Computed values

| formula | symmetry | functional | depth of the other spin channel's band edge below the valence band maximum [eV] | CBM offset between the two spin channels [eV] |
|---|---|---|---|---|
| Br7 Cs3 Mn1 | P4/mbm | r2SCAN+U+rVV10 | 0.02 | 2.26 |
| TlPuGeS4 | P-1 | r2SCAN+rVV10 | 0.96 | 0.71 |
| F6 Ti1 V1 | R-3 | r2SCAN+U | 4.87 | 0.45 |
| F9 Ge3 Mo1 | Cc | r2SCAN+U | 0.52 | 0.10 |
| vanadium(III) metaphosphate | P212121 | r2SCAN+U | 2.02 | 1.28 |
| Br2 Fe2 I6 Ni1 | P-3 | r2SCAN+U+rVV10 | 0.24 | 0.48 |
| Ge2 Mn1 O6 | P42/mnm | r2SCAN+U | 0.11 | 0.64 |
| C7H10CoN2O11 | P-1 | r2SCAN+U+rVV10 | 0.11 | 0.01 |
| Cs2Ni3PdF12 | R-3m | r2SCAN+U | 0.23 | 0.02 |
| K2PaNpO6 | Fm-3m | r2SCAN | 1.70 | 0.48 |
| KGdCoO3 | Cmcm | r2SCAN+U | 0.56 | 1.17 |
| Bi1 Cr1 Mg1 O5 | P21/c | r2SCAN+U | 1.91 | 0.98 |
| neptunium tribromide | P63/m | r2SCAN+U | 0.79 | 0.73 |
| Sr3Cr2O8 | P-1 | r2SCAN+U | 2.28 | 0.87 |
| F8 H2 Ir1 K2 | P21/c | r2SCAN | 0.26 | 2.26 |
| Rb3Tl3CuCl8 | C2/m | r2SCAN+U+rVV10 | 0.02 | 2.86 |
| Ca1 F6 Fe1 | P-1 | r2SCAN+U | 0.95 | 1.77 |
| Ce1 K3 Np2 Te6 | C2/m | r2SCAN+rVV10 | 0.91 | 0.33 |
| Na4Cu(P3O9)2·4H2O | P-1 | r2SCAN+U | 0.22 | 2.66 |
| Cl6 Cs1 H1 Pu1 | P1 | r2SCAN+U | 0.26 | 1.03 |
| Ba2 S6 U1 | P42/nmc | r2SCAN+rVV10 | 0.97 | 0.13 |
| Mg1 Ni2 O4 | I41/a | r2SCAN+U | 1.15 | 1.42 |
| Br6 Rb1 Sr1 U1 | P-31c | r2SCAN+U | 2.54 | 0.36 |
| Gd3Bi5O12 | I-43m | r2SCAN | 0.04 | 0.01 |